Calculated properties

AuAgCuNa3C6 (space group Cm, no. 8); r²SCAN; average electron effective mass 0.32 m0
RuCoNiAl3 (space group P4mm), +2% biaxial strain in the (001) plane, other dimensions held; PET-OMat-S (machine-learned potential); strain energy per atom 11.28 meV atom⁻¹; average in-plane stress (tensile positive) 6.937 GPa
BiAgF4 (space group I41/amd, no. 141), (001) biaxial strain, ε∥ = +2.4%, ε⊥ = 0; PET-MAD-S 1.6 (machine-learned potential) (remark: without LO-TO splitting); highest optical phonon frequency at Γ 407 cm-1
TlHg2LiSe2S2 (space group C2, no. 5); r²SCAN; harmonic mean of the directional hole effective masses 0.218 m0; highest Γ-point phonon frequency of the simulation cell 372.9 cm-1; enthalpy of mixing ΔH_mix from the I-42m end members LiHg2TlS4 and LiHg2TlSe4 1.578 meV atom⁻¹
ordered Ta2Mo0.5W0.5 (space group Cmmm, no. 65); HSE06; theoretical band gap 0.00 eV
PbCaSSe (space group R3m, no. 160); PBEsol; formation energy per atom -1.31 eV/atom
Ba4AsBiO (space group I4mm, no. 107); PBEsol; atomic volume 34.3 Å³/atom
Co2NbZr2 (space group Immm, no. 71), biaxial ε∥ = +2.4%, (001) plane; HSE06; atomic volume 17.1 Å³/atom
CuSiAsS (space group R3m); PBEsol (remark: without LO-TO splitting); highest optical phonon frequency at Γ 550 cm-1
AlCoNbLi (space group F-43m, no. 216); PBEsol; atomic volume 12.8 Å³/atom
RbP3 (space group I4/mcm, no. 140); PBEsol; atomic volume 31.9 Å³/atom
AlNbO4 (space group Pnc2); SevenNet-0 (machine-learned potential); atomic volume 10.5 Å³/atom